DFT results

Task: estimate the DFT (PBEsol) result for ordered In0.5Ga0.5Sb0.75As0.25 in No. 99.
Answer: ΔE_f 0.03 eV/atom